rhombohedral LuInC3N6 (space group R3)
functional: DD-RSH-CAM
calculated bandgap: 4.83 eV

trigonal Pt5SSe4Te5 (space group P3m1)
functional: hybrid DFT (HSE06)
calculated bandgap: 0.00 eV

trigonal Hf2NbSe3Te3 (space group P3m1)
functional: TM
calculated bandgap: 0.00 eV

rhombohedral Bi4O3Te3 (space group R3m)
functional: hybrid DFT (HSE06)
calculated bandgap: 0.82 eV

trigonal CdTiN2 (space group P3m1), cell parameters taken from ZnTiN2
functional: DFT (r2SCAN)
calculated bandgap: 1.73 eV

CoCu5Al4 (space group P3m1)
functional: r2SCAN+rVV10
calculated bandgap: 0.00 eV

Y6AsS4 (space group Cmcm)
functional: DFT (PBEsol)
calculated bandgap: 0.00 eV

Ba2AuP (space group R3m)
functional: LC-ωPBE+SOC
calculated bandgap: 5.24 eV